Computed values

According to r2SCAN meta-GGA, Gd$_{3}$Au$_{5}$O$_{12}$ [C2/c] has a calculated density of 10.17 g/cm^3 and a cohesive energy E$_{c}$ of 4.73 eV/atom.
According to r2SCAN meta-GGA, KAg [Pm$\bar{3}$m] has a calculated density of 3.69 g/cm^3, a cohesive energy E$_{c}$ of 1.72 eV/atom and an electronic density of states at the Fermi level N(E$_{F}$) of 0.16 per eV per atom.